Computed values

When a C atom (in a molecule with no bond to the surface; bonded to 2 H, N and C; one of 4 alike) of intact adsorbed Hf(NEtMe)4 on α-cristobalite SiO₂(101) surface with 4.9 single silanol groups per nm² (coverage 0.61 per nm²) is calculated with HSE06 ΔSCF on r2SCAN+rVV10 geometries (remark: its lab check passed, but had no case like this; at best metastable, as a reacted form is lower), the C 1s BE (vs. E_vac of the adsorbate-free surface, one-point calibration to experiment) is 290.94 eV.
When a C atom (in C6H18N3Sn; bonded to 3 H and N; C-N 1.47 Å; one of 5 alike) of reacted Sn(NMe2)4 (split into C6H18N3Sn (on Ru) and C2H6N (on Ru)) on 0.25 ML O(hcp)/Ru(0001)-(2×2) (coverage 0.99 per nm²) is calculated with r2SCAN ΔSCF on r2SCAN+rVV10 geometries (remark: its lab check passed, but had no case like this; other products may be lower), the binding energy of the C 1s photoemission line (zero at the Fermi level, calibrated using one measured line) is 284.89 eV.